| crystal | space group | theory | result |
|---|---|---|---|
| yellow-phase RbSnI<sub>3</sub> | - | r2SCAN+rVV10 | second-order elastic constant C<sub>44</sub> 10.1 GPa; second-order elastic constant C<sub>55</sub> 7.6 GPa; second-order elastic constant C<sub>66</sub> 12.7 GPa |
| Co3PdSb12 | R-3 | r²SCAN | second-order elastic constant C<sub>15</sub> -3.4 GPa |
| Mg<sub>2</sub>Ag<sub>3</sub>Zn | Cmmm, No. 65 | r²SCAN | second-order elastic constant C<sub>11</sub> 141 GPa; second-order elastic constant C<sub>12</sub> 24.5 GPa; second-order elastic constant C<sub>13</sub> 66.8 GPa; second-order elastic constant C<sub>22</sub> 135 GPa; second-order elastic constant C<sub>23</sub> 74.3 GPa; second-order elastic constant C<sub>33</sub> 98.5 GPa |
| Cr2NiB2 | Immm | r²SCAN | second-order elastic constant C<sub>44</sub> 148 GPa; second-order elastic constant C<sub>55</sub> 223 GPa; second-order elastic constant C<sub>66</sub> 227 GPa |
| SrIn2P2 | P63/mmc | r2SCAN+rVV10 | second-order elastic constant C<sub>11</sub> 114 GPa; second-order elastic constant C<sub>12</sub> 32.2 GPa; second-order elastic constant C<sub>13</sub> 31.8 GPa; second-order elastic constant C<sub>33</sub> 113 GPa; second-order elastic constant C<sub>44</sub> 34.9 GPa |
| CsNa3Li12Ge4O16 | I4/m | r²SCAN | second-order elastic constant C<sub>16</sub> 1.8 GPa |
| AgGaGeSe<sub>4</sub> | I-4, No. 82 | r2SCAN+rVV10 | second-order elastic constant C<sub>11</sub> 55.5 GPa; second-order elastic constant C<sub>12</sub> 24.3 GPa; second-order elastic constant C<sub>13</sub> 35.3 GPa; second-order elastic constant C<sub>33</sub> 57.2 GPa; second-order elastic constant C<sub>44</sub> 28.8 GPa; second-order elastic constant C<sub>66</sub> 25.8 GPa |
| Ba<sub>2</sub>GeSe<sub>2</sub>S<sub>2</sub> | P2<sub>1</sub>/m, No. 11 | r2SCAN+rVV10 | second-order elastic constant C<sub>11</sub> 50.5 GPa; second-order elastic constant C<sub>12</sub> 12.5 GPa; second-order elastic constant C<sub>13</sub> 28.0 GPa; second-order elastic constant C<sub>22</sub> 64.3 GPa; second-order elastic constant C<sub>23</sub> 18.8 GPa; second-order elastic constant C<sub>33</sub> 68.0 GPa |
| BiMg<sub>2</sub>CrO<sub>6</sub> | Cmcm, No. 63 | r2SCAN+U | second-order elastic constant C<sub>44</sub> 25.4 GPa; second-order elastic constant C<sub>55</sub> 18.9 GPa; second-order elastic constant C<sub>66</sub> 23.7 GPa |
| LaNiSi<sub>2</sub> | R-3m, No. 166 | r²SCAN | second-order elastic constant C<sub>11</sub> 228 GPa; second-order elastic constant C<sub>12</sub> 84.1 GPa; second-order elastic constant C<sub>13</sub> 63.7 GPa; second-order elastic constant C<sub>33</sub> 179 GPa; second-order elastic constant C<sub>44</sub> 81.5 GPa; second-order elastic constant C<sub>14</sub> 39.7 GPa |
| Y<sub>3</sub>MgAgAu<sub>2</sub>Ga<sub>2</sub> | Amm2, No. 38 | r²SCAN | second-order elastic constant C<sub>44</sub> 36.4 GPa; second-order elastic constant C<sub>55</sub> 50.2 GPa; second-order elastic constant C<sub>66</sub> 55.8 GPa |
| Zr<sub>3</sub>RuAl<sub>3</sub>Si<sub>2</sub> | P-62m, No. 189 | r²SCAN | second-order elastic constant C<sub>11</sub> 231 GPa; second-order elastic constant C<sub>12</sub> 92.3 GPa; second-order elastic constant C<sub>13</sub> 101 GPa; second-order elastic constant C<sub>33</sub> 246 GPa; second-order elastic constant C<sub>44</sub> 105 GPa |